r2SCAN run on Co4PtSc5 [#123] finished: volume = 16.0 Å³/atom
PBEsol run on Ag3CuIn2 [#6] finished: volume = 17.4 Å³/atom
r²SCAN+D3(BJ)-ATM run on MgNb2Ir3 [P4/mmm] finished: volume = 15.5 Å³/atom
PET-MAD-S 1.6 (machine-learned potential) run on CuGaLaMg [#216] finished: volume = 21.4 Å³/atom